MnPd10 [C2/m], (001) surface, 17.7 Å film
functional: DFT (r2SCAN)
density of states within about 0.2 eV of the Fermi level: 1.081 states/eV per atom
spin polarisation near the Fermi level: -38.33 %
largest spin moment on one atom: 4.267 μB

CoPt3Cu2 [Pmm2]
functional: DFT (PBEsol)
density of states within about 0.2 eV of the Fermi level: 1.056 states/eV per atom
spin polarisation near the Fermi level: -32.26 %
shear modulus (Hill average): 71.56 GPa
Young's modulus (Hill average): 194.2 GPa
largest spin moment on one atom: 1.825 μB
Poisson's ratio (Hill average): 0.357

ScNi2B2C [I4/mmm], (100) surface, 5.0 Å film
functional: r²SCAN+rVV10
density of states within about 0.2 eV of the Fermi level: 0.618 states/eV per atom

NiCu2Al [I4/mmm], (1 0 0) facet, 3.5 Å thin film
functional: DFT (r2SCAN)
density of states within about 0.2 eV of the Fermi level: 0.627 states/eV per atom

Ti4TaRu5 [P4/mmm], (110) surface, 8.7 Å film
functional: vdW-DF-cx
density of states within about 0.2 eV of the Fermi level: 0.719 states/eV per atom

MnAsS4 [C2/m]
functional: DFT-LDA
density of states within about 0.2 eV of the Fermi level: 0.191 states/eV per atom
spin polarisation near the Fermi level: -63.74 %
largest spin moment on one atom: 2.226 μB

La5AuSn2 [Pbam], (010) surface, 12.8 Å film
functional: DFT (r2SCAN)
density of states within about 0.2 eV of the Fermi level: 0.696 states/eV per atom

Zr2Ta2WC5 [C2/m], (1 0 0) facet, 18.4 Å thin film
functional: vdW-DF3-opt2
density of states within about 0.2 eV of the Fermi level: 0.318 states/eV per atom

W5Ag2 [C2/m], (1 1 0) facet, 8.7 Å thin film
functional: HSE12s
density of states within about 0.2 eV of the Fermi level: 0.580 states/eV per atom

YHfPt4Ga2 [P-6m2], (11-20) surface, 10.7 Å film
functional: hybrid DFT (HSE06)
density of states within about 0.2 eV of the Fermi level: 0.469 states/eV per atom

LaTiO3 [C2/m], (0 0 1) facet, 17.5 Å thin film
functional: MGGAC
density of states within about 0.2 eV of the Fermi level: 0.273 states/eV per atom

Pt2Pd7 [P-62m], (10-10) surface, 13.1 Å film
functional: vdW-DF-cx
density of states within about 0.2 eV of the Fermi level: 2.097 states/eV per atom

MgTi5 [P-6m2], (11-20) facet, 8.8 Å thin film
functional: DFT (PBEsol)
density of states within about 0.2 eV of the Fermi level: 1.300 states/eV per atom

LaScPd2Ga2 [P-3m1], (10-10) facet, 3.8 Å thin film
functional: DFT (PBEsol)
remark: doubtful
density of states within about 0.2 eV of the Fermi level: 1.212 states/eV per atom

LaAg2Sn2 [I4/mmm], (1 0 0) facet, 9.0 Å thin film
functional: r²SCAN+SOC
remark: doubtful
density of states within about 0.2 eV of the Fermi level: 0.545 states/eV per atom

CuAuO2 [P63/mmc]
functional: r²SCAN+D4
density of states within about 0.2 eV of the Fermi level: 0.289 states/eV per atom
spin polarisation near the Fermi level: -1.01 %
largest spin moment on one atom: 0.900 μB

La4SbSe2S [Imma], (1 1 0) facet, 15.2 Å thin film
functional: HISS
remark: doubtful
density of states within about 0.2 eV of the Fermi level: 0.380 states/eV per atom

Ca3Ag2 [P4/mbm], (1 0 0) facet, 8.0 Å thin film
functional: hybrid DFT (HSE06)
remark: doubtful
density of states within about 0.2 eV of the Fermi level: 0.722 states/eV per atom

AgCu8 [R-3]
functional: BLYP
density of states within about 0.2 eV of the Fermi level: 0.286 states/eV per atom

PdCu5 [Cmmm], (1 0 0) facet, 7.3 Å thin film
functional: DFT (r2SCAN)
remark: doubtful
density of states within about 0.2 eV of the Fermi level: 0.344 states/eV per atom

IrPdZnSn [I-4m2], (1 0 0) facet, 12.4 Å thin film
functional: DFT (PBEsol)
density of states within about 0.2 eV of the Fermi level: 0.390 states/eV per atom

Ca2RuSi2 [C2/m], (0 0 1) facet, 8.8 Å thin film
functional: optPBE-vdW
density of states within about 0.2 eV of the Fermi level: 0.776 states/eV per atom

SrPtAs [P-6m2], (11-20) facet, 8.5 Å thin film
functional: DFT (r2SCAN)
density of states within about 0.2 eV of the Fermi level: 0.692 states/eV per atom

Fe3Ni4Ga [I4/mmm], (1 0 0) facet, 8.8 Å thin film
functional: DFT (PBEsol)
density of states within about 0.2 eV of the Fermi level: 0.816 states/eV per atom
spin polarisation near the Fermi level: -53.50 %
largest spin moment on one atom: 2.956 μB